DFT results

r2SCAN meta-GGA run on PtPd₃La₂P₄ [P4̄m2] finished: reflectance at a wavelength of 450 nm = 42 %, reflectance at a wavelength of 550 nm = 43 %, reflectance at a wavelength of 633 nm = 43 %, reflectance at a wavelength of 650 nm = 43 %
r2SCAN meta-GGA run on Sr3CaMg3 [Cmmm] finished: nearest-neighbour Ca–Mg distance = 3.37 angstrom, nearest-neighbour Sr–Mg distance = 3.52 angstrom